{"compound": "orthorhombic CaCu2O3", "space_group": "Pmmn", "system": "Pd_Cu, 1 of 16 replaced", "method": "BEEF-vdW", "mean density of states in a window of roughly ±0.4 eV centred on E_F [states/eV per atom]": 0.287}
{"compound": "La2PdAu3Ge4", "space_group": "C222", "system": "Cd substituting for Au (4-fold site), 1 in 9", "method": "mBEEF", "mean density of states in a window of roughly ±0.4 eV centred on E_F [states/eV per atom]": 0.371}
{"compound": "trigonal PdNi3GeSi", "space_group": "P3m1", "system": "Zn_Pd, 1 of 6 replaced", "method": "rev-vdW-DF2", "mean density of states in a window of roughly ±0.4 eV centred on E_F [states/eV per atom]": 0.486}
{"compound": "cubic TiNbZn4", "space_group": "F-43m", "method": "GAM", "mean density of states in a window of roughly ±0.4 eV centred on E_F [states/eV per atom]": 0.993}
{"compound": "A15 niobium stannide", "method": "DFT (LDA)", "mean density of states in a window of roughly ±0.4 eV centred on E_F [states/eV per atom]": 1.161}
{"compound": "Ag4GeSb3Te8", "space_group": "R-3m", "system": "neutral Ag vacancy (site 1 of 2), 32-atom cell", "method": "DFT (LDA)", "mean density of states in a window of roughly ±0.4 eV centred on E_F [states/eV per atom]": 0.360}
{"compound": "tetragonal TaPt2", "space_group": "I4/mmm", "method": "DFT-HSE06", "mean density of states in a window of roughly ±0.4 eV centred on E_F [states/eV per atom]": 0.294}
{"compound": "hexagonal YNi3Si2", "space_group": "P6_3/mmc", "method": "DFT-r2SCAN", "mean density of states in a window of roughly ±0.4 eV centred on E_F [states/eV per atom]": 0.549}
{"compound": "cubic LaAgZn2", "space_group": "Fm-3m", "system": "V_La (q = 0), 32 atoms per supercell", "method": "AM05", "mean density of states in a window of roughly ±0.4 eV centred on E_F [states/eV per atom]": 0.586}
{"compound": "monoclinic VTeSe4", "space_group": "C2/m", "system": "Po_Te, 1 of 6 replaced", "method": "DFT-r2SCAN", "mean density of states in a window of roughly ±0.4 eV centred on E_F [states/eV per atom]": 0.321, "spin polarisation near the Fermi level [%]": 53.23, "total magnetic moment per cell [μB]": 6.686, "max. atomic spin moment m_s [μB]": 1.595}
{"compound": "hexagonal Sc8Te", "space_group": "P-62m", "method": "DFT-r2SCAN", "mean density of states in a window of roughly ±0.4 eV centred on E_F [states/eV per atom]": 1.035}
{"compound": "monoclinic BaSbAs2", "space_group": "C2/m", "system": "Bi_Sb, 1 of 8 replaced", "method": "r2SCAN+SOC", "mean density of states in a window of roughly ±0.4 eV centred on E_F [states/eV per atom]": 0.102}
{"compound": "trigonal Mg3Y3Au2Cu", "space_group": "P31m", "system": "Mg_Y (q = 0), 27 atoms per supercell", "method": "DFT-PBEsol", "mean density of states in a window of roughly ±0.4 eV centred on E_F [states/eV per atom]": 0.736}
{"compound": "orthorhombic Fe14GaGe", "space_group": "Cmmm", "system": "V_Fe (q = 0) (site 1 of 6), 32 atoms per supercell", "method": "r2SCAN+rVV10", "mean density of states in a window of roughly ±0.4 eV centred on E_F [states/eV per atom]": 0.597, "spin polarisation near the Fermi level [%]": -41.44, "total magnetic moment per cell [μB]": 70.67, "max. atomic spin moment m_s [μB]": 2.948}
{"compound": "tetragonal BaMg2LaCo", "space_group": "P4/mmm", "system": "V_Mg (q = 0), 30 atoms per supercell", "method": "DFT-PBEsol", "mean density of states in a window of roughly ±0.4 eV centred on E_F [states/eV per atom]": 0.816}
{"compound": "monoclinic CaAuZn3", "space_group": "C2/c", "system": "V_Ca (q = 0), 30 atoms per supercell", "method": "optB88-vdW", "mean density of states in a window of roughly ±0.4 eV centred on E_F [states/eV per atom]": 0.415}